Computed values

| compound | space group | case | method | remark | result |
|---|---|---|---|---|---|
| SnSbSe2 | #11 | -1% biaxial strain in the (001) plane | DFT (r2SCAN) | - | computed band gap Eg 0.00 eV |
| ZnGa5 | Cmmm | - | DFT (PBEsol) | - | formation energy per atom 0.03 eV per atom |
| FrCsAu6Se4 | #12 | +0.8% biaxial strain in the (010) plane | DFT (PBEsol) | doubtful | conduction-band effective mass 0.32 m₀ |
| TaZr4W5 | #123 | on the lattice of TaNb4W5 | DFT-LDA | - | computed band gap Eg 0.00 eV |
| Ag2SnSe3 | Cmc21 | -1.5% biaxial strain in the (001) plane | DFT (r2SCAN) | - | ΔE vs. the undeformed cell 2.587 meV atom⁻¹; mean in-plane stress (negative in compression) -0.974 GPa |
| CoCu | #164 | - | DFT (PBEsol) | - | orbital magnetic moment of the most magnetic element 0.073 μ_B; Poisson's ratio (Voigt–Reuss–Hill average) 0.318; aggregate compressional wave velocity VP 5.726 km/s; S-wave velocity of the polycrystalline material 2.958 km/s; Debye temperature ΘD from the average sound velocity 445.5 K |
| PtFe4Ni3 | C2 | +1.5% uniaxial strain along [100] | DFT (r2SCAN) | - | density of electronic states g(E) within roughly 0.2 eV on either side of the Fermi level 0.753 states/eV per atom; spin polarization P close to the Fermi level -65.20 %; largest local magnetic moment (spin contribution) 3.005 μ_B |
| Ba2CaTaO6 | #12 | - | DFT (PBEsol) | - | formation energy per atom -2.91 eV per atom |
| ordered TiTa1.5Nb1.5 | #71 | - | RPA@r²SCAN | - | formation energy per atom 0.05 eV per atom |
| chromium titanium aluminum carbide | #194 | +2% uniaxial strain along [0001] | DFT (PBEsol) | - | avg. transverse strain εT -0.656 % |
| Co3RuNi4Si4 | #9 | - | DFT (PBEsol) | - | computed band gap Eg 0.00 eV |
| MgAl2Se4 | #111 | P-42m order | DFT (PBEsol) | - | volume 24.8 Å³ per atom |
| Ni5Cu3In4 | P3m1 | at 16 GPa | TM | - | computed band gap Eg 0.00 eV |
| Nd3FeSn | #221 | - | PET-OMat-S (machine-learned potential) | - | formation energy per atom -0.16 eV per atom |
| cadmium aluminate | #74 | +4.5% biaxial strain in the (001) plane, other dimensions held | r²SCAN+SOC | - | hole conductivity effective mass (directional harmonic mean) 1.151 m₀; ΔE vs. the undeformed cell 48.91 meV atom⁻¹; mean in-plane stress (negative in compression) 14.78 GPa |
| RaSr4O5 | #12 | - | PET-MAD-S 1.6 (machine-learned potential) | - | bulk modulus 82 GPa |
| B2Al3NP4 | #160 | - | TASK | - | computed minimum direct band gap 0.977 eV |
| Sr2Ti2Sb2OF2 | #139 | - | DFT (r2SCAN) | - | volume 19.7 Å³ per atom |
| ordered HgS0.375Se0.5Te0.125 | #123 | - | DFT (r2SCAN) | - | reflectivity R(λ = 589 nm) 40.96 %; refractive index at 589 nm 3.804; imaginary refractive index (589 nm) 1.641; refractive index at 193 nm 1.159; imaginary refractive index (193 nm) 1.406 |
| Pb3HgTe4 | #123 | - | DFT (PBEsol) | - | reflectivity R(λ = 589 nm) 66.52 %; refractive index at 589 nm 4.371; imaginary refractive index (589 nm) 4.835; refractive index at 193 nm 1.317; imaginary refractive index (193 nm) 1.790 |
| ZrCo2As2 | #164 | - | MACE-MPA-0 (machine-learned potential) | without LO-TO splitting | ω_max(Γ) 273 cm^-1 |
| HfSe2 | P63/mmc | - | HSE06+D3(BJ) | - | volume 23.6 Å³ per atom |
| CsNaVF2Br4 | I-4m2 | - | hybrid DFT (HSE06) | - | net magnetization 0.11 μ_B/atom |
| Pb4SnS3Se2 | #139 | - | hybrid DFT (HSE06) | - | cell length a 4.259 Å; lattice constant c 30.11 Å; density ρ 7.306 g cm⁻³; mean nearest-neighbor separation 2.953 Å; smallest first-neighbour distance of tin 2.971 Å; first-shell Sn bond distance (max.) 3.012 Å |